Simulation summary

Within r²SCAN+rVV10, a neutral N atom on Si's site in (001)-oriented silicon with a chemisorbed hydrogen adlayer (2×1 reconstruction) (computational cell spanning 2.36 nm^2) (remark: includes a rearrangement of the surface) is found to have a change in the cell's outward dipole (with N in the top atomic layer, from the slab with N in the ninth atomic layer) of 0.15 e Å, a change in the cell's outward dipole (with N in the third atomic layer (between the dimer rows), from the slab with N in the ninth atomic layer) of -0.01 e Å, a change in the cell's outward dipole (with N in the third atomic layer (under a dimer row), from the slab with N in the ninth atomic layer) of -0.02 e Å, a change in the cell's outward dipole (with N in the fourth atomic layer (between the dimer rows), from the slab with N in the ninth atomic layer) of -0.01 e Å, a change in the cell's outward dipole (with N in the fourth atomic layer (under a dimer row), from the slab with N in the ninth atomic layer) of 0.00 e Å and a change in the cell's outward dipole (with N in the sixth atomic layer, from the slab with N in the ninth atomic layer) of -0.01 e Å. the gas-phase dissociative electron attachment e⁻ + SiH3(NH2) → SiH2(NH2) + H⁻ was studied in PBE0-D3(BJ)//ωB97X-D3(BJ) (remark: not checked against measurements), where its thermochemical threshold energy at 0 K equals 3.05 eV. Within HISS + transition-state theory with r²SCAN prefactors, missing oxygen atom in a low-density amorphous InGaZnO4 network of 5.24 g/cm³ (model 5 (168 atoms/cell)) (remark: a learned potential made the glass; not checked against measurements; the highest saddle's energy is only estimated; corrected for the glass's own relaxation) is found to have an activation energy of the defect's diffusivity (charge +2, 100 to 400 °C) of 2.25 eV and a log10 of the diffusivity's Arrhenius prefactor in cm²/s (charge +2, 100 to 400 °C) of 0.2. One CO2 molecule in hydrogenated amorphous silicon carbonitride (a-SiCN:H, 39 at.% H, Si36N22C28H54 cell) (at the bottleneck in one glass model, encircled by 12 Si, 5 C and 7 N atoms, centred 1.79 Å from the closest atom of the undistorted host, tightest contact 1.99 Å from guest O to host H) was studied in rev-vdW-DF2 on r²SCAN+rVV10 geometries (remark: not checked against measurements; the glass is a bond-switching model; for the intact gas, which may also react with the glass), where its barrier to permeation (highest point of the easiest path through the glass, relative to the free gas) equals 1.32 eV and its barrier to diffusion (highest point of the easiest path through the glass, relative to the lowest site) equals 1.83 eV. Within r²SCAN+rVV10 with HSE06 band edges, a substitutional arsenic impurity at the indium site in zinc blende indium antimonide (remark: a charge may not be stable; a lower state may be missing; this method missed its lab check) is found to have a highest stable charge of 2 e. Within LDA on r²SCAN+rVV10 geometries, a freestanding (011)-oriented Hf0.5Zr0.5O2 thin film 8 cation layers thick, cut from the ferroelectric orthorhombic Pca2_1 phase (polar axis: c, ordering: alternate Hf and Zr planes, adsorbates per 37 Å²: 2 OH⁻ on positive face, 2 H⁺ on negative face) (remark: not checked against measurements) is found to have an energy of the crystal that it was cut from relative to the bulk monoclinic (P21/c) phase of 43.3 meV per cation. the gas-phase dissociative electron attachment e⁻ + W(PH3) → W⁻ + PH3 was studied in PBE0-D3(BJ)//ωB97X-D3(BJ) (remark: not checked against measurements; includes a large, rough spin-orbit shift; a ground state's spin is unsure; the neutral has a lower form), where its thermochemical threshold energy at 0 K equals -0.08 eV. An O atom (bonded to 2 In and 1 Zn; to 2 In and 2 Zn without the defect; 2.21 Å from the defect) at interstitial H (charge +1; as a hydroxyl; nearest metals Zn at 2.3 Å, Zn at 2.5 Å, Zn at 2.5 Å, In at 2.6 Å and In at 2.7 Å) in a-InGaZnO (In:Ga:Zn = 3:1:2) was studied in r2SCAN meta-GGA (remark: such values missed their lab check; a learned potential made the glass), where its quadrupole coupling C_Q of ¹⁷O equals 4.15 MHz and its field-gradient asymmetry η equals 0.21. Within r²SCAN+rVV10, wurtzite AlN with 16.7% Gd on the cation sublattice ((0001) film, +2% biaxial strain, Al40Gd8N48 SQS cell, homogeneous polarization switching via the h-BN-like structure) (remark: 4f levels left out) is found to have a volume per cation site (at the transition state) of 21.66 Å³, a c/a ratio (at the transition state) of 1.402 and a calculated band gap (at the transition state) of 2.25 eV. V_O near the a-Al2O3/a-In3GaZn2O8 interface (2.2 Å into the amorphous Al2O3 from interface 1, total charge +1, reaction: H in the O vacancy → the vacancy + H on a nearby anion) was studied in r2SCAN meta-GGA (remark: one path at one site in one model; an end point may not be fully relaxed; more than one step, with one saddle converged; the products have a lower arrangement; not checked against measurements), where its reverse barrier equals 2.22 eV. A substitutional chlorine impurity at the oxygen site complexed with hydrogen in an interstitial position in corundum (alumina) (charge +2, C1 symmetry, local vibrational mode: the 2nd highest of 3, a bend or wag of H across its bond to O) was studied in r2SCAN meta-GGA, where its isotope shift of the harmonic wavenumber (D in place of the defect's H) equals -330.1 cm-1, its harmonic H/D wavenumber ratio (D in place of the defect's H) equals 1.353 and its isotope shift of the harmonic wavenumber (¹⁸O in place of ¹⁶O at an O 0.99 Å from the defect's H) equals -2.4 cm-1. Within DD-RSH-CAM, a substitutional silicon impurity at the zirconium site in tetragonal zirconia (remark: this charge state isn't settled) is found to have a distance from the Si atom to its nearest neighbour, O (charge -2) of 1.72 Å and a displacement of the Si atom from the lattice site (charge -2) of 0.65 Å. an isolated pair of neutral Ne and Lu atoms (lowest electronic state found, relative to the separate atoms) was studied in scalar-relativistic MP2 (remark: not checked against measurements), where its interaction energy (1.3 Å apart) equals 20.95 eV, its interaction energy (1.4 Å apart) equals 13.62 eV, its interaction energy (1.5 Å apart) equals 8.848 eV, its interaction energy (1.6 Å apart) equals 5.783 eV, its interaction energy (1.8 Å apart) equals 2.603 eV and its interaction energy (2 Å apart) equals 1.334 eV. Within B3LYP-D4/C-PCM with no outer waters, [Pd(OH)4]2− in water (singlet, square-planar structure) is found to have a bond length from Pd to hydroxide of 2.041 Å. Within RPBE, a Si dangling bond (backed by two Si and one O) near the interface of HfO2 on Si(001) (0.6 Å into the Si from interface 2, the lower (001) face of Si against HfO2, total charge 0, reaction: Si-H → H in one of that atom's back bonds) (remark: one path at one site in one model; the same calculation in HSE06 missed its lab check) is found to have a forward barrier of 1.88 eV, a reverse barrier of 0.04 eV and a reaction energy (final less initial state) of 1.85 eV. interstitial fluorine in amorphous indium gallium zinc oxide (In:Ga:Zn = 1:1:4) (fluoride site in the -1 state, F–cation distances 1.92 Å (Zn) and 2.11 Å (In), EF at the CB edge, ref. ½F2) was studied in HSE06 (relaxed in HSE06) (remark: a learned potential made the glass; not checked against measurements; one site in one model), where its formation energy (charge -1) equals -2.98 eV. Within ωB97X-D3(BJ), gaseous TiCl(OEt) (name: chloro(ethoxo)titanium) is found to have a zero-point energy of 1.945 eV. Within ωB97M-V//r²SCAN+rVV10, AsH3 adsorbed on hydroxylated α-cristobalite SiO2(101) with 4.9 single Si–OH groups per nm² (molecularly adsorbed at 0.61 per nm²) (remark: the same calculation in r2SCAN+rVV10 missed its lab check) is found to have an adsorption energy (negative if bound) of -0.30 eV. Within DFT (PBEsol), Rh3 cluster on Ir(111) (adsorption only, no surface reaction) (remark: the same calculation in r2SCAN+rVV10 missed its lab check) is found to have an energy of the heaped or upright form less the flat-lying form of 1.94 eV. Si on N's site next to a vacancy of N in beta-Si3N4 in P63/m (charge -1, spin 1/2, on the N site with 3 Si at a mean 1.74 Å and the N site with 3 Si at a mean 1.74 Å, about C1 symmetry, nucleus: N with 3 Si at 1.72 to 1.77 Å, 1.77 Å from the atom with the most spin) was studied in HSE06 hybrid DFT (remark: this charge is never the stable one), where its principal ¹⁴N hyperfine value (smallest in size) equals 14.8 MHz, its principal ¹⁴N hyperfine value (middle in size) equals 15.0 MHz, its principal ¹⁴N hyperfine value (largest in size) equals 24.6 MHz and its core-polarization part of the isotropic ¹⁴N hyperfine coupling equals -2.87 MHz. the first transition state in the aqueous cleavage of the Si-H bond of SiH-H on an edge of a ten-atom cage cut from silicon and capped with H, as on a (100) face (a cluster model of silicon) by F⁻ (3 further explicit waters, etchant at 1 mol/L, associative path; at this point: Si-F forms) was studied in B3LYP-D4/C-PCM, where its Si-H distance (bond to the leaving group) equals 1.485 Å, its magnitude of the imaginary frequency equals 110 cm-1, its Si-F distance (forming bond) equals 2.204 Å and its angle between the forming bond and the bond to the leaving group equals 80 degrees. Within r²SCAN+rVV10, the tetragonal polymorph of HfO2 (P42/nmc) with titanium replacing 6.25% of the host cations (Hf30Ti2O64 SQS supercell, one configuration, matched to the polar phase's (111) plane at +3% biaxial strain, own lowest-energy orientation) (remark: the tetragonal cell is distorted, and is tetragonal only on average) is found to have a volume per cation site of 33.58 Å³ and a mean in-plane stress (positive if tensile) of 3.0 GPa. Within HSE06 on r²SCAN geometries, an O atom (bonded to 2 In and 1 Ga; to 2 In, 1 Ga and 1 Zn without the defect; 2.84 Å from the defect) at an O vacancy holding one H (charge +1; as H on metal; the missing O was bonded to 1 In and 2 Ga; nearest metals Ga at 1.8 Å, In at 2.3 Å, Ga at 2.7 Å, In at 3.6 Å and In at 3.6 Å) in amorphous In-Ga-Zn oxide (In:Ga:Zn = 4:1:1) (remark: such values missed their lab check; a learned potential made the glass) is found to have a quadrupole coupling C_Q of ¹⁷O of 4.50 MHz. Within DFT (PBEsol), Mo65C35 in amorphous form (quenched from the melt) (remark: some light atoms bonded to each other; a learned potential made the glass) is found to have a shortest distance from C to the nearest C of 1.44 Å, a shortest distance from C to the nearest Mo of 1.96 Å and a shortest distance from Mo to the nearest Mo of 2.47 Å.